First-principles data

r2SCAN+U gives Co2Si5O12 (space group I222) a theoretical density of 2.79 g/cm^3 and a signed distance to the hull of all other phases (positive above) of 39 meV atom⁻¹.
r2SCAN+U gives Cs2CoCl6 (space group Fm-3m) a net magnetization of 0.11 μ_B/atom.
GGA-PBE gives SrLaCu2O4 (space group I4/mmm) a theoretical density of 6.38 g/cm^3, a crystal binding energy relative to isolated atoms of 5.11 eV per atom and a total density of states (TDOS) at E_F of 0.15 per eV per atom.
GGA-PBEsol gives BaAlBO4 (space group R3) a theoretical density of 4.27 g/cm^3.
r2SCANh predicts that BaAlSiH (space group P3m1) has a theoretical smallest valence-to-conduction band separation at the same k-point of 1.79 eV, a theoretical density of 3.80 g/cm^3 and a signed distance to the hull of all other phases (positive above) of -76 meV atom⁻¹.
r2SCAN meta-GGA gives La3NiAs5 (space group P6_3/mcm) a V/N of 22.9 Å³ per atom.
GGA-PBE predicts that SmOI (space group P4/nmm) has a V/N of 28.2 Å³ per atom.
GGA-PBE gives LiTlCr2S4 (space group Imma) a V/N of 18.7 Å³ per atom.